First-principles data

With DD-r2SCAN, we obtain for Se on O's site in α-Al2O3 in R-3c (net spin 0 μB at charge +2 and 1 μB at charge +1) (remark: one charge is never the lowest (negative U); a lower electronic state was found; one vibration describes it poorly; such barriers missed their lab check, and real ones can be far lower) a Marcus barrier for electron capture in charge state +2 of 1.56 eV. Calculations on the gas-phase reaction SiCl2(py) → SiCl2 + pyridine (py: pyridine) with CCSD(T)//PBE0-D3(BJ) (remark: not checked against measurements) yield a DH_298 (bond dissociation enthalpy) of 99.5 kJ mol⁻¹. With r2SCAN+rVV10, we obtain for pyrrole adsorbed on β-Si3N4(0001) with 6.0 NH2 and 6.0 NH per nm² (molecularly adsorbed at 0.67 per nm²) a d_min(H···N) of N-H···N hydrogen bonds, adsorbate H to acceptor of 2.16 angstrom and a largest change in N-H bond length on adsorption of 0.011 angstrom. Calculations on the fcc Cu(111)/hcp Ti(0001) (4 atomic layers)/fcc Cu(111) stack (bottom-to-top order, 4:3:4 commensurate interface supercell (surface cells per layer), max. strain 0.4%, layer-to-layer twist of close-packed rows 30°, then 30°, top electrode twinned with respect to the bottom one) with PBEsol + Landauer transport (remark: the same calculation in r2SCAN missed its lab check on sharp joins of pure metals; an idealized interface) yield an area-specific resistance of 4.11 fΩ m², a ⟨R⟩, average electron reflection probability of 82.1 % and an area-normalised Landauer conductance, G/A of 0.1997 ×10¹⁵ S/m².